First-principles data

Q: What does DFT (r2SCAN) give for CuGe$_{2}$ (C2/m)?
A: The volume is 17 Å³ per atom.